Mo interstitial in a-Y2Si2O7, charge +4, Fermi level at mid-gap, mean over cells' lowest sites | r²SCAN (remark: not checked against measurements; a learned potential made the glass) | E_sol vs. bulk Mo: 3.43 eV | solution energy relative to a free Mo atom: -2.19 eV
Pca2₁ HfO2 with an uncompensated oxygen-vacancy concentration of 3.12% of the O sublattice, (001) film at -2% biaxial strain, Hf32O62 cell, uniform polarization reversal with the polar and spacer layers swapping roles | HSE06 on r²SCAN+rVV10 geometries | calculated bandgap (at the transition state): 2.29 eV
6-atom manganese cluster supported on β-Si3N4(10-10) bearing 4.5 NH2 and 4.5 NH per square nanometre, lowest form found, unreacted with the surface | HSE06+D3(BJ)//r²SCAN+rVV10 (remark: the same calculation in r2SCAN+rVV10 missed its lab check; its magnetic state differs between methods) | average adatom–adatom binding energy per atom of the cluster, isolated-adatom reference (positive = attractive): 0.83 eV | cohesive energy per atom of the adsorbed cluster, including its bonding to the surface, vs. free atoms (positive = bound): 1.45 eV
hexagonal germanium(IV) oxide, oxygen divacancy, charge 0 | r²SCAN (remark: the vacancy's electrons may be shared out unevenly) | Bader atomic charge at a single O site (distance to defect centre: 4.4 Å): -1.27 e | Bader atomic charge at a single O site (distance to defect centre: 5.1 Å): -1.27 e